CoLiCl3 [R3c, rhombohedral]; r²SCAN; formation energy: -1.40 eV per atom
Cd5Li4Se4S3 [I-4m2, tetragonal], no spin; r²SCAN; formation energy: -1.02 eV per atom
RuCo3Sc2Si4 [P-4m2, tetragonal]; r²SCAN; formation energy: -0.73 eV per atom
Al2MnTe4 [I-42m, tetragonal]; r²SCAN+rVV10; formation energy: -0.54 eV per atom
MnO [R-3m, rhombohedral]; r²SCAN+U; formation energy: -1.93 eV per atom [lab value: MnO (Fm-3m): formation enthalpy = -97 kcal/mol]
Pd3Ge [Cmcm]; r²SCAN; formation energy: -0.42 eV per atom
Bi2AcO4I [P4/mmm, tetragonal]; r²SCAN+rVV10; formation energy: -2.08 eV per atom
SrNi2Ga2 [I4/mmm]; r²SCAN; formation energy: -0.39 eV per atom